Computed values

PdCuZnAl (space group P4mm) by PET-OMat-S (machine-learned potential) -> V/N 13.8 Å^3/atom
hexagonal Ru2Si (space group P-62m), at the lattice parameters of Co2Si by BEEF-vdW -> density of states within about 0.2 eV of the Fermi energy 0.598 states/eV per atom